Calculated properties

crystal	space group	system	method	remark	result
triclinic C₂Ge₅Si₆Sn	P1	point defect V_C× (next to 3 Si and 1 Sn), 28-atom simulation cell, with respect to the elemental phases	AM05	doubtful: it includes the strain energy of another functional's geometry	E_form -0.7 eV
SrLaAsS	R3m	(11-20) surface, 6.5 Å film	r2SCAN meta-GGA	-	E_vac − E_CBM 2.9 eV
Sr3Au4Al2	C2/m	-	r2SCAN meta-GGA	-	DOS near EF (about ±0.2 eV) 0.539 states/eV per atom
Nb2W2S5Se3	Pm	-	r2SCAN+D3(BJ)	-	DOS near EF (about ±0.4 eV) 0.472 states/eV per atom